{"compound": "Mo2O6W", "space_group": "#136", "system": "temperature: 300", "method": "r2SCAN+U", "remark": "without scattering by spins", "lattice thermal conductivity in its best direction at 300 K by the Boltzmann equation in r2SCAN+U [W/(m K)]": 26.67, "mean lattice thermal conductivity with one isotope of each element at 300 K by the Boltzmann equation in r2SCAN+U [W/(m K)]": 26.60, "lattice thermal conductivity along a at 300 K by the Boltzmann equation in r2SCAN+U [W/(m K)]": 26.67, "lattice thermal conductivity along b at 300 K by the Boltzmann equation in r2SCAN+U [W/(m K)]": 26.67, "lattice thermal conductivity along c at 300 K by the Boltzmann equation in r2SCAN+U [W/(m K)]": 23.96}